Task: estimate the HSEsol result for the (10-10) surface of Hf2V3Fe in P63/mmc (8.9 Å film).
Answer: theoretical energy band gap 0.00 eV

Task: estimate the GGA-PBEsol result for the (010) face of Co₂P₂O₇ in P2₁/c, no. 14 (9.7 Å film) (remark: not the ground state).
Answer: theoretical energy band gap 0.23 eV

Task: estimate the HSE result for the (010) surface of LaAu3Ge in Cm (6.5 Å film).
Answer: theoretical energy band gap 0.00 eV

Task: estimate the r²SCAN result for the (112̄0) face of Zn₂RhBa in R3m, no. 160 (8.7 Å film).
Answer: theoretical energy band gap 0.00 eV

Task: estimate the HSE result for ordered Hf₀.₅Zr₁.₅Fe₂Cu in P1, no. 1.
Answer: theoretical energy band gap 0.00 eV

Task: estimate the HSE result for the (001) face of CsF₂ in I4/mmm, no. 139 (17.8 Å film).
Answer: theoretical energy band gap 0.00 eV

Q: What does TASK give for a (11-20) film of KPtF6 (about 7 Å thick, with Cl for the outermost F)?
A: The theoretical energy band gap is 0.00 eV.

Task: estimate the HSE result for ReLa₂O₅ in I4/m, no. 87.
Answer: theoretical energy band gap 2.05 eV